Crystal	Space group	Case	Functional	Remark	Result
LiBGeO4 (100) surface	I-4	11.3 Å thick film	PBEsol	-	γ_surf 1.50 J m⁻²
PTO (PbTiO3)	Pmm2	ε_biaxial = +0.75%, strain plane (100)	PBEsol	-	a-axis length 3.848 angstrom; length of lattice vector b 3.903 angstrom; lattice constant c 4.241 angstrom
Pd3PtS4	Fmmm	-	PBEsol	-	cell volume per atom 18.4 A^3/atom
PtPd2NiSi4	P4mm	Sb dopant on a Si site (Sb_Si) (next to 4 Ni, 1 Pd, 1 Pt and 4 Si), -2.4% equibiaxial strain parallel to (001), Sb doping level 25%	PBE	doubtful: it relaxed to a cell whose proportions differ from the given one's by over 8%	electronic density of states near the Fermi level (within about 0.4 eV) 0.450 states/eV per atom